SevenNet-0 (machine-learned potential) run on In₂Ga₂P₂AsSb (space group P4̄), 2 + 2 superlattice finished: θD^el = 223.5 K
HSE06+D3 run on Sb2SSe2, sheet finished: calculated bandgap = 1.02 eV
PBEsol run on BaPd₂Ga (space group R3̄m) finished: enthalpy of formation = -0.66 eV/atom
HSE06 run on SrYO2Br (space group I4mm) finished: density ρ = 4.470 g/cm³, average nearest-neighbor distance ⟨dNN⟩ = 2.495 Å, a = 4.044 Å, c = 13.10 Å, average distance d_avg from Br to the 22 nearest atoms = 3.847 Å